DFT results

[RPBE//rev-vdW-DF2] reaction star-C4* → CCC* + C* on Si-terminated C54-TiSi2(111), star-C4: three bare carbon atoms around a fourth (remark: not checked against measurements; the surface itself rearranges): ΔEr (each adsorbed species calculated separately) = -0.01 eV
[r²SCAN+rVV10//rev-vdW-DF2] OH_ads → H_ads + O_ads on the (321) surface of molybdenum (remark: not checked against measurements): ΔEr (each adsorbed species calculated separately) = -0.85 eV
[optB88-vdW//r²SCAN+rVV10] amorphous HfO2 with 6.7×10¹⁴ OH/cm², reaction O-H* + HfCp2Cl2 → O-Hf(C5H5)2Cl* + HCl (HfCp2Cl2 = dichlorobis(cyclopentadienyl)hafnium) at a full inhibitor layer of bis(dimethylamino)dimethylsilane (bound by SiMe2(NMe2)2 + H* → SiC4H12N* + C2H7N; 1.7 per nm²), 1.19 nm² cell (remark: not checked against measurements; one patch of a glass that a learned potential made): ΔE_rxn (separated reactants → separated products) = 1.08 eV
[r²SCAN+rVV10//rev-vdW-DF2] reaction Ti(CH3CH(CH3)O)2* → Ti(CH3CH(CH3)O)(CH3C(CH3)O)* + H* on N/Ti-terminated TiN(100) (remark: this method puts whole depositions too far uphill): ΔEr (each adsorbed species calculated separately) = 0.94 eV
[ωB97M-V//r²SCAN+rVV10] amorphous InGaZnO4 with 6.9×10¹⁴ OH/cm², reaction MoO2Cl2 → MoO2Cl* + Cl*, 1.16 nm² cell (remark: not checked against measurements; one patch of a glass that a learned potential made; the slab has a lower form): reaction energy with the products still adsorbed, referenced to the separated reactants = -2.27 eV
[RPBE//r²SCAN+rVV10] Re(0001) bearing 8.6 terrace F per nm², etch step *ReF3 + *F → ReF4(g) (the Re is an adatom, and takes F from the terrace), 1.05 nm² cell (remark: not checked against measurements): surface reaction energy before product desorption = -0.37 eV
[RPBE//rev-vdW-DF2] the reaction MoO2(HCl)(NH)Cl* → MoO2(NH)Cl* + HCl* on Mo/N-terminated β-Mo2N(001) (remark: this method puts whole depositions too far uphill; the program warned about an electronic state): ΔEr (each adsorbed species calculated separately) = 0.07 eV
[RPBE//rev-vdW-DF2] the reaction Co(iPr-amd)2* → Co(CH3CH(CH3)NC(CH2)NCH(CH3)CH3)(iPr-amd)* + H* on Si-terminated CoSi2(111), iPr-amd: N,N'-diisopropylacetamidinate (remark: this method puts whole depositions too far uphill; may be bound too weakly, as this method favours another spin): ΔEr (each adsorbed species calculated separately) = -0.44 eV